Computed values

the first intermediate in the aqueous oxidation of the Ge-Si bond of Ge(OH)3-SiH3 (a cluster model of SiGe) by H2O2, 3 further explicit waters, etchant at 1 mol/L, multistep oxidation; at this point: with the bond whole
functional: ωB97M-V/SMD//B3LYP-D4
Ge-Si WBO (bond to leaving group): 0.82
IAO partial charge of the central Ge: 1.25 e
charge of the departing Si atom in the intrinsic atomic orbital basis: 0.58 e